YMn15Ni16 intermetallic (space group Fm-3m) was studied in r2SCAN, where its formation energy from the elements equals -0.26 eV/atom.